{"compound": "a-As₉Se₅₁Te₄₀", "method": "r2SCAN+rVV10", "remark": "a learned potential made the glass", "gravimetric density [g/cm3]": 5.001, "Young's modulus (Y) [GPa]": 16.0, "mean number of nearest neighbours": 2.17, "average bond length [angstrom]": 2.569, "formation energy per atom [eV atom⁻¹]": 0.0751}
{"compound": "a-Ta₀.₈Ge₀.₂O₂.₄", "method": "r2SCAN+rVV10", "remark": "a learned potential made the glass", "gravimetric density [g/cm3]": 6.898, "Young's modulus (Y) [GPa]": 88.9, "average cation coordination": 5.37, "average bond length [angstrom]": 1.925, "formation energy per atom [eV atom⁻¹]": -2.79}
{"compound": "a-La₀.₅Zr₀.₅OxNy (N/(N+O) = 0.44)", "method": "r2SCAN+rVV10", "remark": "a learned potential made the glass", "gravimetric density [g/cm3]": 5.807, "Young's modulus (Y) [GPa]": 89.6, "average cation coordination": 5.80, "average bond length [angstrom]": 2.336, "formation energy per atom [eV atom⁻¹]": -2.72}
{"compound": "amorphous As40S60", "method": "a learned potential", "specific mass [g/cm3]": 2.964, "number density [atoms/nm³]": 36.27, "mean number of nearest neighbours per atom": 2.402}
{"compound": "a-B₀.₅₇Li₀.₃₅Al₀.₀₈O₁.₁₅", "method": "r2SCAN+rVV10", "remark": "a learned potential made the glass", "gravimetric density [g/cm3]": 2.127, "Young's modulus (Y) [GPa]": 56.7, "average cation coordination": 3.56, "average bond length [angstrom]": 1.673, "formation energy per atom [eV atom⁻¹]": -2.57}
{"compound": "a-As₄₀S₅Se₄₅Te₁₀", "method": "r2SCAN+rVV10", "remark": "a learned potential made the glass", "gravimetric density [g/cm3]": 4.517, "Young's modulus (Y) [GPa]": 15.7, "mean number of nearest neighbours": 2.41, "average bond length [angstrom]": 2.455, "formation energy per atom [eV atom⁻¹]": -0.0122}
{"compound": "a-Sb₂₈Se₂₈Te₄₄", "method": "r2SCAN+rVV10", "remark": "a learned potential made the glass", "gravimetric density [g/cm3]": 5.571, "Young's modulus (Y) [GPa]": 20.0, "mean number of nearest neighbours": 2.51, "average bond length [angstrom]": 2.766, "formation energy per atom [eV atom⁻¹]": -0.0428}
{"compound": "amorphous Ca₄₈La₃₂Ti₂₀ alloy", "method": "r²SCAN", "remark": "a learned potential made the glass", "gravimetric density [g/cm3]": 3.371, "mean number of nearest neighbours": 12.2, "average bond length [angstrom]": 3.686, "formation energy per atom [eV atom⁻¹]": 0.191}
{"compound": "a-Hf₀.₆₃Sc₀.₃₇OxNy (N/(N+O) = 0.5)", "method": "r2SCAN+rVV10", "remark": "a learned potential made the glass", "gravimetric density [g/cm3]": 7.966, "Young's modulus (Y) [GPa]": 162, "average cation coordination": 5.71, "average bond length [angstrom]": 2.135, "formation energy per atom [eV atom⁻¹]": -2.73}
{"compound": "a-Hf₀.₄Lu₀.₃Zr₀.₁₆Ta₀.₁₄O₁.₉₂", "method": "r2SCAN+rVV10", "remark": "a learned potential made the glass", "gravimetric density [g/cm3]": 8.549, "Young's modulus (Y) [GPa]": 126, "average cation coordination": 6.25, "average bond length [angstrom]": 2.129, "formation energy per atom [eV atom⁻¹]": -3.63}
{"compound": "a-Pb₀.₅Bi₀.₃Te₀.₂O₁.₃₅", "method": "r2SCAN+rVV10", "remark": "a learned potential made the glass", "gravimetric density [g/cm3]": 7.731, "Young's modulus (Y) [GPa]": 29.4, "average cation coordination": 4.45, "average bond length [angstrom]": 2.272, "formation energy per atom [eV atom⁻¹]": -1.22}
{"compound": "a-Ti₀.₄₂Nb₀.₃₂Zr₀.₂₆O₂.₁₆", "method": "r2SCAN+rVV10", "remark": "a learned potential made the glass", "gravimetric density [g/cm3]": 4.513, "Young's modulus (Y) [GPa]": 105, "average cation coordination": 5.88, "average bond length [angstrom]": 2.005, "formation energy per atom [eV atom⁻¹]": -3.22}
{"compound": "a-Si₀.₆Y₀.₃₄Ti₀.₀₆OxNy (N/(N+O) = 0.28)", "method": "a learned potential", "specific mass [g/cm3]": 3.646, "number density [atoms/nm³]": 76.53, "mean coordination of the cations": 4.928}
{"compound": "a-S₅Sb₅₀Se₄₅", "method": "r2SCAN+rVV10", "remark": "a learned potential made the glass", "gravimetric density [g/cm3]": 5.311, "Young's modulus (Y) [GPa]": 20.8, "mean number of nearest neighbours": 2.63, "average bond length [angstrom]": 2.689, "formation energy per atom [eV atom⁻¹]": -0.127}
{"compound": "a-Si₀.₆₅B₀.₃₅OxNy (N/(N+O) = 0.5)", "method": "r2SCAN+rVV10", "remark": "a learned potential made the glass", "gravimetric density [g/cm3]": 2.421, "Young's modulus (Y) [GPa]": 121, "average cation coordination": 3.63, "average bond length [angstrom]": 1.617, "formation energy per atom [eV atom⁻¹]": -1.81}
{"compound": "a-As₁₂Ge₅₀S₂₂Se₁₆", "method": "r2SCAN+rVV10", "remark": "a learned potential made the glass", "gravimetric density [g/cm3]": 4.391, "Young's modulus (Y) [GPa]": 40.4, "mean number of nearest neighbours": 3.13, "average bond length [angstrom]": 2.419, "formation energy per atom [eV atom⁻¹]": -0.0809}
{"compound": "a-Ga₀.₅₉Zn₀.₂₈In₀.₁₃O₁.₃₆", "method": "r2SCAN+rVV10", "remark": "a learned potential made the glass", "gravimetric density [g/cm3]": 5.550, "Young's modulus (Y) [GPa]": 105, "average cation coordination": 4.59, "average bond length [angstrom]": 1.952, "formation energy per atom [eV atom⁻¹]": -1.87}
{"compound": "amorphous Co₀.₇B₀.₃ alloy", "method": "r²SCAN", "remark": "a learned potential made the glass", "gravimetric density [g/cm3]": 8.079, "mean number of nearest neighbours": 12.0, "average bond length [angstrom]": 2.349, "formation energy per atom [eV atom⁻¹]": -0.00995}
{"compound": "amorphous B₆Co₂₇Fe₄₉Y₁₈ alloy", "method": "r²SCAN", "remark": "a learned potential made the glass", "gravimetric density [g/cm3]": 6.794, "mean number of nearest neighbours": 11.8, "average bond length [angstrom]": 2.701, "formation energy per atom [eV atom⁻¹]": 0.0588}
{"compound": "a-Ge₂₃Sb₂₁Se₅₆", "method": "r2SCAN+rVV10", "remark": "a learned potential made the glass", "gravimetric density [g/cm3]": 4.857, "Young's modulus (Y) [GPa]": 21.6, "mean number of nearest neighbours": 2.70, "average bond length [angstrom]": 2.527, "formation energy per atom [eV atom⁻¹]": -0.158}
{"compound": "amorphous B₂₂Fe₇₁Zr₇ alloy", "method": "r²SCAN", "remark": "a learned potential made the glass", "gravimetric density [g/cm3]": 7.249, "mean number of nearest neighbours": 12.0, "average bond length [angstrom]": 2.510, "formation energy per atom [eV atom⁻¹]": -0.0252}
{"compound": "a-Ta₀.₇₃La₀.₂₇O₂.₂₃", "method": "r2SCAN+rVV10", "remark": "a learned potential made the glass", "gravimetric density [g/cm3]": 7.248, "Young's modulus (Y) [GPa]": 82.2, "average cation coordination": 6.14, "average bond length [angstrom]": 2.142, "formation energy per atom [eV atom⁻¹]": -3.24}
{"compound": "a-Ga₆Ge₅₀S₃₁Sb₁₃", "method": "r2SCAN+rVV10", "remark": "a learned potential made the glass", "gravimetric density [g/cm3]": 4.496, "Young's modulus (Y) [GPa]": 52.8, "mean number of nearest neighbours": 3.34, "average bond length [angstrom]": 2.467, "formation energy per atom [eV atom⁻¹]": -0.0934}
{"compound": "a-Si₀.₇₅Y₀.₂₅OxNy (N/(N+O) = 0.25)", "method": "r2SCAN+rVV10", "remark": "a learned potential made the glass", "gravimetric density [g/cm3]": 3.342, "Young's modulus (Y) [GPa]": 109, "average cation coordination": 4.59, "average bond length [angstrom]": 1.902, "formation energy per atom [eV atom⁻¹]": -2.65}